Computed values

N12-SX run on AgBSe2 in Cc finished: calculated E_gap = 1.83 eV
vdW-DF-C09 run on TiNiCuAl in F-43m (remark: without LO-TO splitting) finished: highest optical phonon frequency at Γ = 330 1/cm
MACE-MPA-0 (machine-learned potential) run on Ca3GaO in Pm-3m finished: longitudinal sound velocity v_l (polycrystalline) = 5.537 km/s, polycrystalline shear wave velocity = 3.166 km/s, Debye temperature from elastic constants = 372.5 K
SCAN run on RuAl7 in P-1 finished: density of states N(E) averaged over approximately E_F ± 0.2 eV = 0.440 states/eV per atom
HSE06 run on EuCu2Sn2 in C2/m, in the CaCu2Sn2 lattice (remark: doubtful) finished: density of states N(E) averaged over approximately E_F ± 0.2 eV = 0.307 states/eV per atom
vdW-DF-cx run on Ba2PdH4 in I4/mmm finished: formation energy per atom = -0.65 eV per atom
HSE06 run on Ba3HfTi2P6 in C2/m finished: calculated E_gap = 0.00 eV
LDA run on Pd9InSb2 in P-3m1 finished: density of states N(E) averaged over approximately E_F ± 0.4 eV = 0.367 states/eV per atom
HSE06 run on Na2YInO4 in P2/m finished: bulk modulus B = 95 GPa
r2SCAN+rVV10 run on Co3In2B2 in Cmmm (remark: doubtful: it includes the strain energy of another functional's geometry) finished: formation energy per atom = 0.04 eV per atom
SevenNet-0 (machine-learned potential) run on Co2NiRu5 in I4/mmm finished: formation energy per atom = 0.13 eV per atom
r²SCAN run on TaNbMo3 in R3m finished: (ρλ)_c = 11.61 10⁻¹⁶ Ω m²
vdW-DF2 run on Cs3RbCu2P2 in Pm finished: calculated E_gap = 0.70 eV
r²SCAN run on cubic Hf3N4 in I-43d, uniaxial strain ∥ [110]: -1.5% finished: lowest ω_opt(Γ) (< 0 if imaginary) = 92.23 1/cm, one-third of the trace of the high-frequency dielectric tensor = 10.10, long-wavelength refractive index n_∞ averaged over polarisation directions = 3.179
MACE-MPA-0 (machine-learned potential) run on Y4OS3 in Cmmm finished: Hill-averaged shear modulus G_H = 54.28 GPa, E_Hill = 137.3 GPa, Poisson's ratio (Hill) = 0.265, longitudinal sound velocity v_l (polycrystalline) = 5.845 km/s, polycrystalline shear wave velocity = 3.305 km/s, Debye temperature from elastic constants = 406.3 K
SevenNet-l3i5 (machine-learned potential) run on TiTaAgAl5 in P4/mmm finished: formation energy per atom = -0.23 eV per atom
vdW-DF-C09 run on ZrCu2Sn in Fm-3m finished: elastic stiffness coefficient c44 = 58.48 GPa, Poisson's ratio (Hill) = 0.375, longitudinal sound velocity v_l (polycrystalline) = 4.632 km/s, polycrystalline shear wave velocity = 2.070 km/s, Debye temperature from elastic constants = 274.6 K
PET-MAD-S 1.6 (machine-learned potential) run on Cd2HgSeTe2 in Cm finished: formation energy per atom = -0.50 eV per atom
evGW@r2SCAN run on β-SeO2, -1.6% (001) biaxial strain finished: calculated E_gap = 6.40 eV
LDA run on Hf2CS in R-3m finished: calculated E_gap = 0.00 eV
QSGW run on K2NbSbO6 in Fm-3m finished: calculated direct gap E_g,dir = 5.356 eV
M06-SX run on MgScPtRh in F-43m finished: calculated E_gap = 0.00 eV
HSE06 run on Zn3Ga2Se6 in R3 finished: calculated direct gap E_g,dir = 2.261 eV
SevenNet-0+D3(BJ) (machine-learned potential) run on SiAsH in P3m1 finished: formation energy per atom = -0.03 eV per atom
PET-MAD-S 1.6+D3(BJ) (machine-learned potential) run on BeZn3SeS3 in Pmm2 finished: formation energy per atom = -1.05 eV per atom
PBEsol run on Nb3Pd in Pm-3n finished: ω_max(Γ) of the simulation cell = 242.7 1/cm, Poisson's ratio (Hill) = 0.333, longitudinal sound velocity v_l (polycrystalline) = 5.668 km/s, polycrystalline shear wave velocity = 2.835 km/s, Debye temperature from elastic constants = 369.1 K
LDA run on Ni2CuSn in I4/mmm (remark: doubtful: it includes the strain energy of another functional's geometry) finished: formation energy per atom = -0.18 eV per atom
optPBE-vdW run on ordered Al0.75Ga0.25 in Pm-3m finished: density of states N(E) averaged over approximately E_F ± 0.2 eV = 0.412 states/eV per atom, Fermi velocity averaged over the Fermi surface = 12.20 10⁵ m/s
SCAN+rVV10 run on In5AlAs2Sb4 in P3m1 finished: formation energy per atom = -0.18 eV per atom
PBEsol run on Hf2PtAl3 in Cmmm finished: Debye temperature from elastic constants = 350.1 K
r²SCAN run on ordered ScTe0.5S0.5 in P63/mmc finished: unit-cell parameter a = 3.852 angstrom, lattice parameter c = 13.10 angstrom, crystallographic density D_x = 4.925 g/cc, mean distance to the closest neighbouring atom = 2.681 angstrom, shortest Sc–neighbor distance in the first coordination shell = 2.588 angstrom, first-shell Sc bond distance (max.) = 2.588 angstrom
PBEsol run on HfGeO4 in Cmmm finished: lowest ω_opt(Γ) (< 0 if imaginary) = 127.7 1/cm, one-third of the trace of the high-frequency dielectric tensor = 4.686, long-wavelength refractive index n_∞ averaged over polarisation directions = 2.165